First-principles data

compound; case; theory; remark; result
Ge–H bond rupture by F⁻(aq) in the Ge model cluster GeH(GeH3)2–H; microsolvated by 2 additional H2O, c(etchant) = 1 mol/L, direct path without an adduct; LC-ωPBE-D3(BJ)/SMD//B3LYP-D4; this method missed its lab check; "ΔG of the reactant complex vs. separated reactants (25 °C) 29.3 kJ/mol; ΔGTS relative to the free reactants at 25 °C (Ge–F formed, Ge–H broken, H transferred) 172.0 kJ/mol; ΔGPC relative to isolated reactants (T = 25 °C) 49.5 kJ/mol"
aqueous oxidation of the Si-H bond of Si(SiH3)3-H (a cluster model of silicon) by H2O2 with H3O⁺; one-step oxidation mechanism, with 3 additional explicit waters, etchant as a preformed complex at 1 M; PBE0-D3(BJ)/SMD//B3LYP-D4; this method missed its lab check; "ΔG of the reactant complex vs. separated reactants (25 °C) 20.1 kJ/mol; G(TS) − G(separated reactants) at 25 °C for the step that forms Si–O and H–O, breaks Si–H and O–O and transfers 2 H 115.2 kJ/mol; ΔGPC relative to isolated reactants (T = 25 °C) -385.0 kJ/mol"
rupture of the Si–N linkage of SiF3-NHSiH3, a molecular model of silicon nitride, by HF together with HCl in aqueous medium; explicit solvation by 3 extra waters, 1 molar etchant in preassociated form, associative channel; ωB97M-V/C-PCM//B3LYP-D4; this method missed its lab check; "ΔG of the reactant complex vs. separated reactants (25 °C) 33.5 kJ/mol; activation free energy from the separated reactants to the first transition state (Si–F bond formation) at 25 °C 40.6 kJ/mol; free-energy difference at 25 °C (first intermediate, an adduct, minus separated reactants) 39.5 kJ/mol; free energy of intermediate 2 (an adduct) with respect to the isolated reactants at 25 °C -18.6 kJ/mol; ΔG‡ of TS3 for Si–O formation with H transfer at 25 °C, measured from the separated reactants -13.3 kJ/mol; free energy of adduct intermediate IM3 with respect to the isolated reactants at 25 °C -39.8 kJ/mol"
the aqueous cleavage of the Si-O bond of Si(OSiH3)2F-OSiH3 (a cluster model of SiO2) by water (helped by ethylenediamine); 3 further explicit waters, etchant at 1 mol/L, associative path; LC-ωPBE-D3(BJ)/SMD//B3LYP-D4; this method missed its lab check; "ΔG of the reactant complex vs. separated reactants (25 °C) 34.7 kJ/mol; ΔG at 25 °C from the separated reactants to the first transition state (Si–O bond formation with hydrogen transfer) 42.6 kJ/mol; free-energy difference at 25 °C (first intermediate, an adduct, minus separated reactants) -9.5 kJ/mol; free energy of intermediate 2 (an adduct) with respect to the isolated reactants at 25 °C 12.2 kJ/mol; G(TS3, Si-O breaking) − ΣG(isolated reactants) at 25 °C 29.2 kJ/mol; ΔGPC relative to isolated reactants (T = 25 °C) -0.3 kJ/mol"
cleavage of the Si-N bond in SiH2(NH2)-NHSiH3 (a model cluster for hydrogen-rich silicon nitride or polysilazane) by aqueous H3PO4; 1 M etchant, 3 more waters treated explicitly, associative channel; r2SCAN-D4/SMD//B3LYP-D4; this method missed its lab check; "ΔG of the reactant complex vs. separated reactants (25 °C) -7.9 kJ/mol; activation free energy from the separated reactants to the first transition state (Si–O bond formation) at 25 °C 4.0 kJ/mol; free-energy difference at 25 °C (first intermediate, an adduct, minus separated reactants) -38.7 kJ/mol; Gibbs free energy of TS2 (2 H transfers) relative to the separated reactants at 25 °C -14.6 kJ/mol; free energy of intermediate 2 (an adduct) with respect to the isolated reactants at 25 °C -42.2 kJ/mol; ΔGPC relative to isolated reactants (T = 25 °C) -70.8 kJ/mol"
the aqueous cleavage of the Si-C bond of Si(OH)3-CH3 (a cluster model of a low-k organosilicate) by F⁻ with NH4⁺; 3 further explicit waters, etchant at 1 mol/L, its parts already together, associative path; PBE0-D3(BJ)/SMD//B3LYP-D4; this method missed its lab check; "ΔG of the reactant complex vs. separated reactants (25 °C) 7.1 kJ/mol; activation free energy from the separated reactants to the first transition state (Si–F bond formation) at 25 °C 56.7 kJ/mol; free energy of the adduct intermediate relative to the isolated reactants at 25 °C 44.3 kJ/mol; free energy of the second transition state (Si–C bond breaking and hydrogen transfer) relative to the isolated reactants at 25 °C 161.6 kJ/mol; ΔGPC relative to isolated reactants (T = 25 °C) -64.2 kJ/mol"
aqueous-phase scission of the aluminum–oxygen bond in AlF2(H2O)-OAl(OH)2(H2O) (a molecular model for Al2O3) by H3PO4; 3 extra explicit H2O, [etchant] = 1 M, incoming ligand coordinates to the metal first; LC-ωPBE-D3(BJ)/SMD//B3LYP-D4; "this method missed its lab check; includes the metal's uptake of water; the metal may hold too few waters; forms with a further bridge, which can be much lower, were left out"; "ΔG of the reactant complex vs. separated reactants (25 °C) -12.1 kJ/mol; activation free energy from the separated reactants to the first transition state (Al–O bond formation) at 25 °C -0.1 kJ/mol; intermediate free energy referenced to the free reactants (bond not yet broken, entering group other than water bonded to the metal, 25 °C) -44.4 kJ/mol; Gibbs free energy of TS2 (Al–O bond cleavage) relative to the separated reactants at 25 °C -9.2 kJ/mol; ΔGPC relative to isolated reactants (T = 25 °C) -32.9 kJ/mol"
aqueous cleavage of the Si-O bond of Si(CH3)3-OSi(OH)3 (a cluster model of a silylated oxide or low-k film) by H2SO4; extra explicit H2O: 3, etchant: 1 mol/L, preassociated, pathway: direct, no adduct; LC-ωPBE-D3(BJ)/SMD//B3LYP-D4; this method missed its lab check; "ΔG of the reactant complex vs. separated reactants (25 °C) 17.4 kJ/mol; Gibbs energy at 25 °C of the activated complex (forming Si···O, breaking Si···O, transfer of 2 H) minus that of the isolated reactants 101.6 kJ/mol; ΔGPC relative to isolated reactants (T = 25 °C) 25.0 kJ/mol"
aqueous cleavage of the Si-Cl bond of Si(OSiH3)3-Cl (a cluster model of SiO2 with leftover Cl) by water; extra explicit H2O: 3, medium: pure water, mechanism: direct with no adduct; PBE0-D3(BJ)/SMD//B3LYP-D4; this method missed its lab check; "ΔG of the reactant complex vs. separated reactants (25 °C) 27.1 kJ/mol; free energy of activation for Si–O bond formation with Si–Cl bond cleavage and 2 hydrogen transfers at 25 °C, measured from the isolated reactants 53.8 kJ/mol; ΔGPC relative to isolated reactants (T = 25 °C) -16.7 kJ/mol"
Si–N bond-breaking step in wet etching of silicon nitride by aqueous HF in the presence of H3O⁺ (Si(NH2)-NH at one corner of a Si4(NH)6 cage cluster, H at the others); extra explicit H2O: 3, etchant: 1 mol/L, preassociated, pathway: direct, no adduct; ωB97M-V/SMD//B3LYP-D4; this method missed its lab check; "ΔG of the reactant complex vs. separated reactants (25 °C) -29.5 kJ/mol; free energy of activation for Si–F bond formation with Si–N bond cleavage and 2 hydrogen transfers at 25 °C, measured from the isolated reactants -16.0 kJ/mol; ΔGPC relative to isolated reactants (T = 25 °C) -184.6 kJ/mol"
Si–N bond scission by water in the aqueous phase for silicon oxynitride modeled as the Si(OSiH3)3-NHSiH3 cluster; in neat water with 3 additional explicit waters, associative route; ωB97M-V/C-PCM//B3LYP-D4; this method missed its lab check; "ΔG of the reactant complex vs. separated reactants (25 °C) 29.8 kJ/mol; activation free energy from the separated reactants to the first transition state (Si–O bond formation) at 25 °C 52.8 kJ/mol; free-energy difference at 25 °C (first intermediate, an adduct, minus separated reactants) 50.5 kJ/mol; TS2 free energy referenced to the free reactants (H-transfer step, T = 25 °C) 88.0 kJ/mol; free energy of intermediate 2 (an adduct) with respect to the isolated reactants at 25 °C 91.2 kJ/mol; free energy of adduct intermediate IM3 with respect to the isolated reactants at 25 °C 31.0 kJ/mol"
the aqueous cleavage of the Si-Br bond of SiH3-Br by OH⁻; 3 further explicit waters, etchant at 1 mol/L, direct path with no adduct; LC-ωPBE-D3(BJ)/SMD//B3LYP-D4; this method missed its lab check; "ΔG of the reactant complex vs. separated reactants (25 °C) 31.1 kJ/mol; ΔGPC relative to isolated reactants (T = 25 °C) -99.4 kJ/mol"
aqueous cleavage of the Si-O bond of Si(CH3)3-OSi(OH)3 (a cluster model of a silylated oxide or low-k film) by water (helped by NH4⁺); microsolvated by 3 additional H2O, c(etchant) = 1 mol/L, direct path without an adduct; ωB97M-V/SMD//B3LYP-D4; this method missed its lab check; "ΔG of the reactant complex vs. separated reactants (25 °C) 19.7 kJ/mol; Gibbs energy at 25 °C of the activated complex (forming Si···O, breaking Si···O, transfer of 2 H) minus that of the isolated reactants 127.7 kJ/mol; ΔGPC relative to isolated reactants (T = 25 °C) 36.8 kJ/mol"
Ge–H bond rupture by F⁻(aq) in the Ge model cluster Ge(GeH3)2F–H; 1 M etchant, 3 more waters treated explicitly, associative channel; PBE0-D3(BJ)/SMD//B3LYP-D4; this method missed its lab check; "ΔG of the reactant complex vs. separated reactants (25 °C) 34.9 kJ/mol; free energy of the adduct intermediate relative to the isolated reactants at 25 °C 26.4 kJ/mol; relative Gibbs energy of TS2 (Ge-H cleavage and H transfer, 25 °C, separated reactants = 0) 150.8 kJ/mol"
breaking of the Al-N bond in [Al(OH)3-NH2]⁻ (a model cluster for AlN under alkaline conditions) by HF in aqueous solution; 3 extra explicit H2O, [etchant] = 1 M, incoming ligand coordinates to the metal first; ωB97M-V/C-PCM//B3LYP-D4; "this method missed its lab check; includes the metal's uptake of water; the metal may hold too few waters"; "ΔG of the reactant complex vs. separated reactants (25 °C) -63.1 kJ/mol; activation free energy from the separated reactants to the first transition state (Al–F bond formation) at 25 °C -55.8 kJ/mol; intermediate free energy referenced to the free reactants (bond not yet broken, entering group other than water bonded to the metal, 25 °C) -110.3 kJ/mol; Gibbs free energy of TS2 (Al–N bond cleavage) relative to the separated reactants at 25 °C -102.2 kJ/mol; ΔGPC relative to isolated reactants (T = 25 °C) -115.0 kJ/mol"
aqueous cleavage of the Si-O bond of Si(CH2NH2)(OH)2-OSiH3 (a cluster model of a low-k film or a silane's monolayer) by HF; 1 M etchant, 3 more waters treated explicitly, associative channel; ωB97M-V/SMD//B3LYP-D4; this method missed its lab check; "ΔG of the reactant complex vs. separated reactants (25 °C) -52.0 kJ/mol; activation free energy from the separated reactants to the first transition state (Si–F bond formation) at 25 °C -28.0 kJ/mol; free energy of the adduct intermediate relative to the isolated reactants at 25 °C -44.6 kJ/mol; Gibbs free energy of TS2 (Si–O bond cleavage) relative to the separated reactants at 25 °C -4.6 kJ/mol; ΔGPC relative to isolated reactants (T = 25 °C) -27.9 kJ/mol"